First-principles data

formula; case; method; remark; result
otherwise H-covered Si(110); "reaction GeH3* + H* → GeH2* + H2(g) (elimination from an adsorbed fragment; the group's H leaves with the other site's H) at two bonded surface atoms (Ge-GeH3 and Ge-H), 1.25 nm² cell"; transition-state theory on HSE06-D3(BJ)//r2SCAN+rVV10 with a CCSD(T) cluster correction; "not checked against measurements; may be too high, as the path was followed without spin"; "log10 of the rate constant of crossing the barrier in s⁻¹ (400 °C) -3.6; log10 of the rate constant of crossing the barrier in s⁻¹ (600 °C) 0.3; log10 of the rate constant of crossing the barrier in s⁻¹ (800 °C) 2.7; log10 of the rate constant of crossing the barrier in s⁻¹ (1000 °C) 4.3"
otherwise hydrogen-covered silicon (001)-(2×1) surface; "reaction C2H4(g) → C2H4* (addition to dangling bonds; one C atom bonds to each site) at the two atoms of one dimer (bare Si and bare Si), surface supercell of 2.36 nm²"; transition-state theory on HSE06-D3(BJ)//r2SCAN+rVV10 with a CCSD(T) cluster correction; r2SCAN+rVV10 missed its lab check on barriers; "log10 of the rate constant of crossing the barrier in s⁻¹ (from the adsorbed state, 800 °C) 11.6; log10 of the rate constant of crossing the barrier in s⁻¹ (from the adsorbed state, 1000 °C) 11.7"
α-cristobalite SiO2(101) with 4.9 single silanols per nm²; "reaction O-GaMe2* + H2O + H2O → O-GaMe(OH)* + CH4 + H2O (co-reactant's ligand exchange; following O-H* + GaMe3 → O-GaMe2* + CH4; the grafted Ga is bonded to one O and one OH of the surface), 1.63 nm² cell"; transition-state theory on RPBE//r2SCAN+rVV10; r2SCAN+rVV10 missed its lab check on barriers; "log10 of the rate constant of crossing the barrier in s⁻¹ (from the adsorbed state, 100 °C) -1.4; log10 of the rate constant of crossing the barrier in s⁻¹ (from the adsorbed state, 200 °C) 1.5; log10 of the rate constant of crossing the barrier in s⁻¹ (from the adsorbed state, 300 °C) 3.4; log10 of the rate constant of crossing the barrier in s⁻¹ (from the adsorbed state, 400 °C) 4.8"